Computed values

Task: estimate the HSE06 hybrid DFT result for La2ScAlO6 (R-3) (remark: doubtful: the cell and its end members may not have kept one structure).
Answer: E_mix (ref. LaAlO3 and LaScO3, both R-3c) 11.63 meV/atom